Simulation summary

When ZrTiO₄ (zirconium titanate) (Pmc2₁) is calculated with r2SCAN, the crystal density is 3.030 g/cm^3, the nearest-neighbor distance averaged over all atoms is 1.897 Å, the unit-cell parameter a is 3.865 Å, the cell length b is 9.391 Å and the c-axis lattice parameter is 6.133 Å. Experiment gives ZrTiO4 (orthorhombic, Pbcn) a density of 5.15 g/cm³ (theoretical density from unit cell).
When Mn₂Sb₂Sr (I4/mmm) (at 0.5 GPa) is calculated with LDA, the magnetization M is 0.00 Bohr magnetons per atom.
When CsF₆GaZn (P312) is calculated with SevenNet-l3i5 (machine-learned potential), the ΔHf is -2.67 eV atom⁻¹.
When CoPd₈ (I4/mmm) is calculated with PET-OMat-S (machine-learned potential), the stiffness matrix element C44 is 78.01 GPa, the VRH Poisson's ratio is 0.354, the polycrystalline longitudinal elastic wave velocity vl is 4.476 km s⁻¹, the polycrystalline shear wave velocity is 2.128 km s⁻¹ and the Debye temperature from elastic wave velocities is 289.6 K.